Task: estimate the PBEsol on HSE06 geometries result for the F_N–F_N center in wurtzite gallium mononitride (space group P63mc, hexagonal) (charge +1, spin 1/2, about C1 symmetry, nucleus: Ga with 3 N at 1.93 to 1.96 Å, 3.09 Å from the atom with the most spin) (remark: this charge is never the stable one; the isotropic part lacks core polarization).
Answer: isotropic ⁶⁹Ga hyperfine coupling a 563 MHz and axial ⁶⁹Ga hyperfine coupling b (A∥ = a + 2b) 27.1 MHz